Simulation summary

| Compound | Symmetry | Case | Theory | Remark | Result |
|---|---|---|---|---|---|
| BaIr2In9 | P6/mmm | ruthenium at the iridium position (Ru_{Ir}), 1 out of 4 | r2SCAN | - | unit-cell parameter a 8.941 Å; lattice parameter c 4.295 Å; average bond length at the dopant site (9 nearest neighbors) 2.779 Å; change in average atomic volume -0.257 % |
| CoPt5 | Cmmm | (010)-oriented surface, 5.8 Å slab | r²SCAN+rVV10 | doubtful: it includes the strain energy of another functional's geometry | surface energy 2.23 J/m² |
| AgBi2O3F | P21/m | (010)-oriented surface, 3.5 Å slab | r²SCAN+D4 | - | E_vac − E_VBM 5.01 eV |
| CoNi2Te2 | Ibam | (010)-oriented surface, 20.7 Å slab | r2SCAN | - | vacuum work function 4.39 eV |
| CaSnO3 | Pnma | (100)-oriented surface, 5.7 Å slab | HSE06 | - | computed min. direct gap 3.553 eV |
| Y4S3O4 | Amm2 | F substituting for O (site 2 of 3), 1 in 12 | r2SCAN | doubtful | total spin moment per cell 1 Bohr magnetons; largest single-site spin moment (m_max) 0.173 Bohr magnetons |
| LiCuAl2Se4 | I-42m | - | HSE06 | - | computed VBM–CBM gap 2.58 eV |
| N2S3Cl2 | P21 | - | HSE06+D3 | - | volume 22.2 Å³ per atom |
| Sr2RuPt3Ge4 | P-4m2 | nickel at the platinum position (Ni_{Pt}) (4-fold site), 1 out of 9 | PBEsol | doubtful: it relaxed to a cell whose proportions differ from the given one's by over 8% | electronic density of states near the Fermi level (within about 0.4 eV) 0.453 states/eV per atom |
| ordered BaMnAl2.5In0.5 | I4/mmm | - | PET-OMat-S (machine-learned potential) | - | enthalpy of formation -0.18 eV/atom |
| Mo4S5Se2Te | Pm | - | rVV10 | - | lowest zone-centre optic mode frequency (negative when imaginary) 74.66 cm⁻¹ |
| NiAu5Cu6 | Cmmm | (010)-oriented surface, 17.5 Å slab | r2SCAN | - | surface energy 1.27 J/m² |
| Mn3AlB4 | Pmmm | neutral aluminum monovacancy (V_{Al}), periodic cell with 32 atoms | HSE06 | - | electronic density of states near the Fermi level (within about 0.4 eV) 0.228 states/eV per atom; spin polarization around the Fermi energy -26.90 %; total spin moment per cell 31.86 Bohr magnetons; largest single-site spin moment (m_max) 2.861 Bohr magnetons |
| MgZn2N2 | P-3m1 | (10-11) surface, 10.2 Å film | r2SCAN | - | E_vac − E_CBM 3.24 eV |
| Y2SSeH2 | P-3m1 | (11-20)-oriented surface, 3.8 Å slab | HSE06 | - | surface energy 0.75 J/m² |
| Zr3Fe2Rh | P4/mmm | neutral Zr vacancy (next to 8 Fe and 6 Zr), 24-atom cell | r²SCAN+rVV10 | - | electronic density of states near the Fermi level (within about 0.4 eV) 0.751 states/eV per atom; spin polarization around the Fermi energy -5.73 %; total spin moment per cell 10.94 Bohr magnetons; largest single-site spin moment (m_max) 2.324 Bohr magnetons |
| Ti2Au2C | R-3m | - | BEEF-vdW | - | electronic density of states near the Fermi level (within about 0.2 eV) 0.474 states/eV per atom |
| CoNiB2 | Amm2 | - | HSEsol | - | computed VBM–CBM gap 0.00 eV |
| La2Ru2Ga | C2/c | - | MACE-MPA-0 (machine-learned potential) | - | GH 21.43 GPa; Young's modulus (Voigt–Reuss–Hill average) 59.39 GPa; maximum zone-centre vibrational frequency of the computational cell 196.1 cm⁻¹; ν (Hill average) 0.386; longitudinal sound velocity vl (polycrystalline) 3.733 km s⁻¹; speed of sound (shear waves, polycrystal) 1.610 km s⁻¹ |
| In4Al4P3As5 | Cm | neutral P-on-As antisite (site 2 of 5), 32-atom cell, from the pure elements | LDA | doubtful: it includes the strain energy of another functional's geometry | E_f -0.07 eV |
| CaTiO3 | Imma | sulfur at the oxygen position (S_{O}) (4-fold site), 1 out of 24 | r²SCAN+D3(BJ)-ATM | doubtful: it includes the strain energy of another functional's geometry | substitution energy E_sub 4.43 eV |
| TiSn3S7Se | R3m | iodine at the sulfur position (I_{S}) (site 3 of 3), 1 out of 14 | r2SCAN | - | unit-cell parameter a 7.560 Å; lattice parameter c 17.59 Å; average bond length at the dopant site (3 nearest neighbors) 2.998 Å; change in average atomic volume 3.589 % |
| TaWSi4 | P4/mmm | (110)-oriented surface, 9.1 Å slab | r2SCAN | - | electronic density of states near the Fermi level (within about 0.2 eV) 0.570 states/eV per atom |
| Co4InSe8 | I-4m2 | - | r2SCAN | - | electronic density of states near the Fermi level (within about 0.4 eV) 0.547 states/eV per atom |